DFT results

crystal, system, theory, "⟨d(C–Si)⟩ (defect C, 3 neighbors, 64-site cell, 1 k-point) [Å]"
Si, "Au on a lattice site complexed with C on a lattice site, net charge 0, Cs with pseudo-C3v symmetry", PBEsol at r2SCAN's lattice, 1.942